PBE0-D3(BJ)//ωB97X-D3(BJ) predicts that an intermediate of the gas-phase ligand exchange Ir(cod)Cp + AlCl3 → Ir(cod)Cl + AlCpCl2 (singlet, with both the old and the new bonds; cod: 1,5-cyclooctadiene) (remark: not checked against measurements) has an enthalpy at 298 K relative to the separated reactants of -33.2 kJ/mol. ωB97M-V//ωB97X-D3(BJ) gives the reactant complex of the gas-phase oxidative addition RuCl2(CO)2 + N2H4 → Ru(NH2)2Cl2(CO)2 (singlet) (remark: not checked against measurements) an enthalpy at 298 K relative to the separated reactants of -172.3 kJ/mol.